First-principles data

Calculations on the reaction AlH2(iPr-amd)* → AlH(iPr-amd)* + H* on Co(0001) (iPr-amd: N,N'-diisopropylacetamidinate) with harmonic transition-state theory on rev-vdW-DF2 (remark: this method missed its lab check on barriers) yield a log10(kf/s⁻¹) at 200 °C of 12.6, a log10(kf/s⁻¹) at 300 °C of 12.6, a log10(kf/s⁻¹) at 400 °C of 12.6 and a common logarithm of the rate constant of the back reaction in s⁻¹ per site, at 300 °C and unit coverages of 13.1.
Calculations on the transformation of H2O plus Sn(OH)3(NHSnF3) into Sn(OH)3(NH2) plus SnF3(OH) under aqueous conditions (undissociated molecules at 1 mol/L in pure water, no explicit solvent) with ωB97M-V/C-PCM//B3LYP-D4 (remark: checked against only a few measurements) yield a ΔrG(25 °C) of -8.9 kJ/mol.
With r2SCAN, we obtain for a Zn atom (bonded to 4 O; to 3 O without the defect; 3.94 Å from the defect) at two interstitial H from a split H2 (charge 0; as one H on metal and a hydroxyl; the metals nearest to either H are Zn at 1.7 Å, Zn at 1.7 Å, Zn at 2.3 Å, Zn at 2.4 Å and Zn at 2.6 Å) in amorphous oxide of In and Zn in the atomic ratio 1:5 (remark: such values missed their lab check; a learned potential made the glass) a nuclear quadrupole coupling constant C_Q of ⁶⁷Zn of 31.8 MHz and a η (EFG) of 0.45.
Calculations on the etch step Br2(g) → Br (on 1 Hf and 1 O) + Br (on 2 Hf), with the surface's Hf-O formed, and Hf-O parted (Br2 breaking its Br-Br bond) on unmodified (001) face of monoclinic-phase HfO2 (1.06 nm² cell) with rev-vdW-DF2//r²SCAN+rVV10 (remark: not checked against measurements; a higher saddle may lie on the way; the saddle covers only a later part of the step; the surface is metastable, as it has a lower form) yield an Ea from the adsorbed state of 0.59 eV and a saddle-point energy relative to the separated reactants of -0.75 eV.
With r2SCAN, we obtain for an O atom (bonded to 3 In and 1 Ga at 1.93 to 2.26 Å) in amorphous In-Ga oxide (In:Ga = 2:1) (defect-free, quenched sample 4) (remark: such values missed their lab check; a learned potential made the glass) a ¹⁷O C_Q of -2.30 MHz and a η (EFG) of 0.39.
With r²SCAN on HSE06 geometries, we obtain for the Va_O-Y_Zr complex in ordered Hf0.5Zr0.5O2 (Pc) (polar orthorhombic phase, Hf and Zr in alternate (001) planes, charge +2, spin 1/2, on the O site with 1 Hf and 2 Zr at a mean 2.11 Å, about C1 symmetry, nucleus: O with 2 Hf at 2.03 to 2.19 Å and 1 Zr at 2.15 Å, 4.97 Å from the atom with the most spin) an electric quadrupole interaction constant eQV_zz/h of O-17 of 1.48 MHz and a Voronoi spin population of the atom of 0.033 electrons.
Calculations on Nb4 cluster adsorbed on clean GaAs(110) (unreacted with the surface) with HSE06+D3(BJ)//r²SCAN+rVV10 (remark: the same calculation in r2SCAN+rVV10 missed its lab check; a much lower form counts as reacted only by a slightly stretched bond; a larger cell may hold a lower, longer shape; rests on an intact structure that is metastable against reacting with the surface; the flat form isn't level) yield an E_upright/heaped − E_flat of 0.59 eV.
Calculations on Hf0.5Zr0.5O2 (polar orthorhombic Pca2₁) doped with K on 6.25% of the cation sublattice and charge-balanced by vacancies on 4.69% of O sites (stress-free, one quasi-random Hf15Zr15K2O61 cell, single domain, axis 1 the long one and 3 along the polarization as counted from fluorite) with r²SCAN+rVV10 (remark: not checked against measurements; a more distorted form of the stress-free polar phase is lower) yield a C11 of 352 GPa, a C22 of 324 GPa, a C33 of 331 GPa, a C23 of 112 GPa, a C13 of 110 GPa and a C12 of 135 GPa.
With r2SCAN, we obtain for the bcc W Σ13 (510)[001] symmetric tilt grain boundary containing C (most stable interstitial site, one solute atom per 0.77 nm²) (remark: this method missed its lab check) a segregation energy relative to an interstitial site in bulk W (negative = favorable segregation) of -3.12 eV.
With harmonic transition-state theory on RPBE//rev-vdW-DF2, we obtain for the reaction AlH(N(CH3)2)2* → AlH(N(CH3)2)* + N(CH3)2* on Al-terminated Ni2Al3(10-11) a log10(kf/s⁻¹) at 200 °C of 6.5, a log10(kf/s⁻¹) at 300 °C of 7.8, a log10(kf/s⁻¹) at 400 °C of 8.6, a common logarithm of the rate constant of the back reaction in s⁻¹ per site, at 300 °C and unit coverages of 6.5 and a common logarithm of the reaction probability per molecule striking the surface from the gas at 300 °C of 0.0.
With DD-r²SCAN, we obtain for the H_i-Sc_Si complex in 4H-silicon carbide (P63mc) (on the quasi-cubic site of Si, net spin 1 μB at charge -1 and 0 μB at charge -2, in a metastable form at charge -1) (remark: one charge is never the lowest (negative U); such barriers missed their lab check, and real ones can be far lower) a classical electron-capture energy barrier from the crossing of the configuration-coordinate curves, initial charge -1 of 0.44 eV and a Marcus barrier for conduction-band electron capture by the -1 charge state of 0.94 eV.
With PBEsol on HSE06 geometries, we obtain for the point defect Re_Al in aluminum nitride (charge -1, spin 5/2, about C3v symmetry, nucleus: Al with 4 N at 1.88 to 1.90 Å, 5.3 Å from the atom with the most spin, mean of 6 alike) a quadrupole coupling constant CQ(²⁷Al) of 2.01 MHz and a Voronoi spin population of the atom of 0.003 electrons.
With PBEsol on r²SCAN geometries, we obtain for the point defect In_Au in purple gold (Fm-3m) (remark: not checked against measurements) a solution energy of In relative to bulk In and bulk Au of 2.26 eV.
With r²SCAN+rVV10, we obtain for a single NO molecule on suspended graphene with a one-ring hexavacancy whose 6 edge carbons are substituted by oxygen (at the transition state for passing through) an aperture widening (avg. in-plane shift of nearest atoms away from guest) of 0.01 Å, a maximal single-atom displacement in the host sheet of 0.01 Å, a ΔE_def of the membrane of 0.00 eV and a net spin magnetisation of 1 μB.
With PBE0-D3(BJ)//ωB97X-D3(BJ), we obtain for gaseous Ni(OH)(hfac) (name: (hexafluoroacetylacetonato)(hydroxo)nickel) (remark: not checked against measurements) a vertical ionisation energy (VIE) of 10.04 eV, an EA (vertical) of 1.87 eV, an adiabatic electron affinity of 2.03 eV and a vertical detachment energy (VDE) of the anion of 2.36 eV.
With r²SCAN+rVV10, we obtain for a Ti atom (bonded to 4 I, and to 4 Ir of the surface) of intact adsorbed TiI4 on clean (111) surface of iridium (coverage 0.98 per nm²) (remark: partly dissociated, with a bond stretched by over 18%; at best metastable, as a reacted form is lower) a length of the shortest titanium–iodine bond of 2.75 Å, a distance from Ti to its farthest bonded I neighbor of 3.20 Å, a minimum Ti–Ir bond distance to the substrate of 2.30 Å, a max. Ti-Ir bond length (adsorbate-substrate) of 3.13 Å and a vertical offset Δz from the highest non-H atom of the pre-adsorption surface of 2.0 Å.
Calculations on an O vacancy with added N near the interface of orthorhombic HfO2(100) on amorphous SiO2 (0.3 Å into the orthorhombic HfO2 from interface 1) with HISS (remark: one site in one model; includes a wider rearrangement of the stack; not checked against measurements) yield a binding energy of N relative to a free N atom (positive if bound), charge state +2 before and after binding of 1.66 eV and a binding energy of N relative to a free N atom (positive if bound), charge state +1 before and after binding of 4.24 eV.
Calculations on an ordered monolayer of the carboxylic acid C11H5F17O2 (R-COOH → RCOO* + H*, R = 1H,1H,2H,2H-perfluorodecyl, H* on a surface anion) on pristine (10-10) surface of wurtzite ZnO (2.39 molecules per nm², 2 per cell) with rev-vdW-DF2 yield a number of gauche dihedrals in the tail chains of 2 per cell, a mean count of surface attachment bonds of 2 per molecule and a mean bonding distance between oxygen in the molecule and zinc in the surface of 2.02 Å.
With PBEsol ΔSCF on r²SCAN+rVV10 geometries, we obtain for a Nb atom (bonded to 5 Cl, and to Ni of the surface) of intact adsorbed NbCl5 on bare, unpassivated (110) NiAl (coverage 1.08 per nm²) (remark: its lab check passed, but had no case like this; its calibration, in a metal, may not carry over; about the mean of a spin-split line; less sure for a transition metal in a compound) a Nb 3d5/2 binding energy (referenced to the Fermi level, calibrated to one measured line) of 204.11 eV.
Calculations on the H3PO4-aided aqueous reaction of water with the SiO2 model cluster SiF3-OSi(OSiH3)3 that breaks the Si–O bond (3 further explicit waters, etchant at 1 mol/L, associative path) with ωB97M-V/SMD//B3LYP-D4 (remark: this method missed its lab check) yield a Gibbs free energy barrier at 25 °C (largest rise from the reactants or any preceding minimum) of 31.2 kJ/mol, a log10(k_Eyring/s⁻¹) per bond at 25 °C with 1 mol/L etchant of 7.3 and a base-10 logarithm of the second-order rate constant per bond in L/(mol·s) from the Eyring equation at 25 °C and infinite dilution of 7.3.
Calculations on the hmds⁻-forming DEA pathway of gaseous AlCl2(hmds), e⁻ + AlCl2(hmds) → AlCl2 + hmds⁻ (hmds: bis(trimethylsilyl)amido) with PBE0-D3(BJ)//ωB97X-D3(BJ) (remark: not checked against measurements) yield a minimum energy thermochemically required for the reaction at 0 K of 2.26 eV.
With r2SCAN, we obtain for an extra He atom in amorphous Ti42Si8N50 (mean over cells, at the most stable site) (remark: a most stable site has a host atom moved to another place, and a lower one may have been missed; a learned potential made the glass) a He–host nearest-neighbor distance of 2.36 Å and a CN(He) of 6.7.
Calculations on the gas-phase dissociation NbCl5(NMe3)⁺ (in loosely held pieces) → NbCl4(NMe3)⁺ + Cl with ωB97M-V//ωB97X-D3(BJ) (remark: not checked against measurements) yield a dissociation energy D_0 of 1.63 eV.
Calculations on the point defect C_O in α-aluminum oxide (R-3c) (net spin 0 μB at charge +6 and 1 μB at charge +5, in a metastable form at charge +5) with HISS (remark: it has rearranged away from the named sites; one charge is never the lowest (negative U); the same atoms are lower as another defect; an unsure charge correction; such values missed their lab check) yield a photoluminescence linewidth at 0 K for recombination of a conduction-band electron with the defect in charge state +6 of 0.76 eV and an emission FWHM at 0 K for hole capture in charge state +5 of 0.74 eV.